DFT results

compound	symmetry	case	functional	remark	E_f [eV]
Nb₂PtPd₉	P4/mmm, no. 123	neutral Pt antisite on the Nb site (Pt_Nb), 24 atoms per supercell, pure elements as reference	GGA-PBEsol	doubtful	1.6
RhCo4Ga5	P4/mmm	neutral Ga vacancy (site 3 of 3), 40-atom cell, from the pure elements	r²SCAN	doubtful	2.1
BaPb₂Ti₃O₉	Pm, no. 6	neutral Ba antisite on the Pb site (Ba_Pb) (site 1 of 2), 30 atoms per supercell, pure elements as reference	MACE-MPA-0 (machine-learned potential)	-	-3.7
O2I	P21/c	neutral O interstitial, 24-atom cell, O-rich	r2SCAN+D3(BJ)	-	0.3
HfPdSi	Pnma, no. 62	neutral Pd antisite on the Si site (Pd_Si), 24 atoms per supercell, pure elements as reference	AM05	doubtful: it includes the strain energy of another functional's geometry	2.1
NbMo3S2Se6	Cm	neutral S-on-Se antisite (site 2 of 6), 24-atom cell, from the pure elements	DFT-LDA	doubtful: it includes the strain energy of another functional's geometry	-0.7
Ba₃Tm₂O₅Cl₂	I4/mmm, no. 139	neutral Ba-site vacancy (V_Ba) (12-fold site), 24 atoms per supercell, pure elements as reference	r²SCAN	doubtful: it includes the strain energy of another functional's geometry	7.5
MgZn₆O₇	Imm2, no. 44	neutral O-site vacancy (V_O) (site 2 of 4), 28 atoms per supercell, pure elements as reference	r2SCAN+rVV10	-	4.7
CrAuSe4	P2/m	neutral Au-on-Se antisite (next to 2 Cr and 1 Se), 24-atom cell, from the pure elements	r²SCAN	-	1.4
La₂Rh₃AuGa₄	P-4m2, no. 115	neutral Rh-site vacancy (V_Rh) (4-fold site), 30 atoms per supercell, pure elements as reference	r²SCAN	-	1.1
Al₂S₂Se	I4₁md, no. 109	neutral S antisite on the Se site (S_Se), 40 atoms per supercell, pure elements as reference	PET-OMat-S (machine-learned potential)	-	-0.3
SrPt₃	R-3m, no. 166	neutral Pt-site vacancy (V_Pt) (site 3 of 3), supercell of 36 atoms, under platinum-rich conditions	vdW-DF-cx	doubtful: it includes the strain energy of another functional's geometry	2.1
Pt₄SSe₅Te₂	Pm, no. 6	neutral Pt-site vacancy (V_Pt) (next to 1 S, 3 Se and 2 Te), 24 atoms per supercell, pure elements as reference	DFT-LDA	doubtful: it includes the strain energy of another functional's geometry	2.8
ordered InAs₀.₇₅Sb₀.₂₅	P-4m2, no. 115	neutral Sb-site vacancy (V_Sb), 32 atoms per supercell, pure elements as reference	HSE	doubtful: it includes the strain energy of another functional's geometry	2.7
Ta₂VRu₅	Pbam, no. 55	neutral Ta antisite on the vanadium site (Ta_V), 32 atoms per supercell, pure elements as reference	HSE	doubtful: it includes the strain energy of another functional's geometry	-0.2
CoPtNi3Al3	P4mm	neutral Ni-on-Co antisite, 32-atom cell, from the pure elements	GGA-PBEsol	-	0.0
RuRh₂	I4/mmm, no. 139	neutral Ru-site vacancy (V_Ru), supercell of 27 atoms, under ruthenium-rich conditions	HSE	doubtful: it includes the strain energy of another functional's geometry	2.7
LaAgSb₂	P4/nmm, no. 129	neutral B interstitial (Bᵢ), 32 atoms per supercell, pure elements as reference	PET-MAD-S 1.6 (machine-learned potential)	-	2.8
ordered In₀.₇₅Al₀.₂₅N	Pc, no. 7	neutral N-site vacancy (V_N) (site 3 of 4), 32 atoms per supercell, pure elements as reference	HSE	doubtful: it includes the strain energy of another functional's geometry	2.6
InAl₂BP₄	Pm, no. 6	neutral Al-site vacancy (V_Al) (site 1 of 2), 32 atoms per supercell, pure elements as reference	r2SCAN+SOC	doubtful: it includes the strain energy of another functional's geometry	3.9
HfSnS₄	P3m1, no. 156	neutral Hf antisite on the Sn site (Hf_Sn) (site 1 of 2), 48 atoms per supercell, pure elements as reference	vdW-DF2	doubtful: it includes the strain energy of another functional's geometry	-3.7
TiNbAlN	P-6m2	neutral N vacancy, 32-atom cell, from the pure elements	r2SCAN+SOC	doubtful: it includes the strain energy of another functional's geometry	3.6
Ca3GaN	Pm-3m	neutral Ga vacancy, 35-atom cell, from the pure elements	GGA-PBEsol	-	0.8
SrAsH	R3m, no. 160	neutral As-site vacancy (V_As), 36 atoms per supercell, pure elements as reference	r²SCAN	doubtful	2.4
HfSbTe	C2/m	neutral Hf vacancy, 30-atom cell, from the pure elements	HSE	doubtful: it includes the strain energy of another functional's geometry	4.0
Hf₄TaSe₁₀	P-3m1, no. 164	neutral Hf antisite on the Se site (Hf_Se) (site 3 of 5), 45 atoms per supercell, pure elements as reference	SevenNet-l3i5 (machine-learned potential)	doubtful: it includes the strain energy of another functional's geometry	3.3
MgCdIn₄O₈	R3m, no. 160	neutral In-site vacancy (V_In) (4-fold site), 28 atoms per supercell, pure elements as reference	GGA-PBEsol	-	7.7
Hf4NbZn5	P4/mmm	neutral Hf vacancy (next to 5 Hf, 1 Nb and 8 Zn), 40-atom cell, from the pure elements	r²SCAN	-	1.8
Rb2OsF6	Fm-3m	neutral F interstitial, 36-atom cell, from the pure elements	r2SCAN+D3(BJ)-ATM	doubtful: it includes the strain energy of another functional's geometry	-2.5
ScIn₆GaN₈	C2/m, no. 12	neutral interstitial N (Nᵢ), 32 atoms per supercell, pure elements as reference	HSE	doubtful: it includes the strain energy of another functional's geometry	2.6
AuAg₅Te₈	I-4, no. 82	neutral interstitial Au (Auᵢ), 28 atoms per supercell, pure elements as reference	TM	doubtful: it includes the strain energy of another functional's geometry	0.5
YGaAl₆N₈	P-42m, no. 111	neutral Cu interstitial (Cuᵢ), 32 atoms per supercell, pure elements as reference	MACE-MPA-0 (machine-learned potential)	-	4.1